According to DFT-PBEsol, trigonal AgYSe2 (space group P3m1, no. 156) (lattice parameters set to YAgS2 values) has a calculated smallest direct gap of 1.762 eV.

At the PET-OMat-S (machine-learned potential) level, Sc2SbTe (space group R-3m) (on the lattice of Sc2SbSe) (remark: without LO-TO splitting) shows a highest zone-center phonon frequency of 253 cm⁻¹.